Simulation summary

According to HISS, Cd<sub>3</sub>Zn<sub>3</sub>S<sub>2</sub>Te<sub>4</sub> (P3m1) has an atomic volume of 28.4 A^3/atom.